With PBE0-D3(BJ)//ωB97X-D3(BJ), we obtain for the gas-phase dissociative ionization e⁻ + Ge(allyl)Cl3 → GeCl3⁺ + allyl + 2 e⁻ (remark: not checked against measurements) a thermochemical threshold energy at 0 K of 11.07 eV.

Calculations on a single gas-phase pair of neutral Rb and Cs atoms (lowest state found, E$_{int}$/V$_{nn}$, with V$_{nn}$ the nuclear repulsion energy) with scalar-relativistic r2SCAN (remark: not checked against measurements) yield a screening function (0.35 Å apart) of 0.0954, a screening function (0.4 Å apart) of 0.0748, a screening function (0.45 Å apart) of 0.0599, a screening function (0.5 Å apart) of 0.0493, a screening function (0.6 Å apart) of 0.0346 and a screening function (0.7 Å apart) of 0.0241.

With GGA-PBEsol, we obtain for strontium-doped ZrO$_2$ in the polar Pca2_1 phase, Sr on 3.12% of cation sites with compensating V_O on 1.56% of O sites (zero external stress, random alloy modelled by one Zr$_{31}$SrO$_{63}$ SQS) a mean static permittivity (at fixed strain) of 26.5, a static permittivity along the long axis a (at fixed strain) of 22.8, a static permittivity along b (at fixed strain) of 28.2 and a static permittivity along the polar axis c (at fixed strain) of 28.5.

Calculations on B–F bond rupture in [BF$_3$-F]⁻ on reaction with OH⁻ under aqueous conditions (direct mechanism with no adduct intermediate, 3 additional explicit waters, etchant concentration 1 mol/L) with DLPNO-CCSD(T)/CBS//B3LYP-D4 plus ωB97M-V/SMD solvation (remark: this method missed its lab check; continuum solvation is poor at so high a charge) yield a Gibbs energy barrier at 25 °C (largest rise from the reactants or any minimum reached first) of 198.1 kJ/mol and a log10 of the Eyring rate per bond in s⁻¹ (25 °C, 1 mol/L of etchant) of -21.9.